First-principles data

TiIr (Pm-3m)
functional: MACE-MPA-0 (machine-learned potential)
ΔE (vs. Cmmm phase): 81.66 meV/atom

VAl (R-3m, No. 166)
functional: DFT (LDA)
remark: doubtful: it includes the strain energy of another functional's geometry
ΔE (vs. Cmmm phase): 188.1 meV/atom

NbW (Cmme, No. 67)
functional: DFT-HSE06
remark: doubtful: it includes the strain energy of another functional's geometry
ΔE (vs. Cmmm phase): 6.99 meV/atom